Si-I, Zn-vacancy complex (Zn_Si–V_Si), charge -1, spin 1/2, about Cs symmetry, nucleus: Si with 4 Si at 2.36 to 2.38 Å, 4.01 Å from the atom with the most spin
functional: PBEsol on HSE06 geometries
remark: the isotropic part lacks core polarization
isotropic HFCC of ²⁹Si: -10.4 MHz
axial spin-dipolar term b of the ²⁹Si A-tensor (A∥ = a_iso + 2b): -1.29 MHz

β-N₄Si₃, Ta substitutional on Si, charge 0, spin 1/2, about Cs symmetry, nucleus: Si with 4 N at 1.69 to 1.74 Å, 3.04 Å from the atom with the most spin, mean of 2 alike
functional: r2SCAN on HSE06 geometries
remark: the isotropic part lacks core polarization
isotropic HFCC of ²⁹Si: -51.4 MHz
axial spin-dipolar term b of the ²⁹Si A-tensor (A∥ = a_iso + 2b): -2.96 MHz

4H-CSi, O-F pair (O_C–Fᵢ), 4H polytype, charge 0, spin 1/2, on the quasi-cubic site of C, about Cs symmetry, nucleus: Si with 4 C at 1.89 to 1.90 Å, 3.3 Å from the atom with the most spin
functional: HSE
remark: the isotropic part lacks core polarization
isotropic HFCC of ²⁹Si: -89.9 MHz
axial spin-dipolar term b of the ²⁹Si A-tensor (A∥ = a_iso + 2b): -2.20 MHz

alpha-quartz O₂Si, Ag interstitial, charge +2, spin 1/2, about C2 symmetry, nucleus: Si with 4 O at 1.58 to 1.69 Å, 2.89 Å from the atom with the most spin, mean of 2 alike
functional: DD-PBE0 on HSE06 geometries
remark: the isotropic part lacks core polarization
isotropic HFCC of ²⁹Si: 5.76 MHz
axial spin-dipolar term b of the ²⁹Si A-tensor (A∥ = a_iso + 2b): 0.38 MHz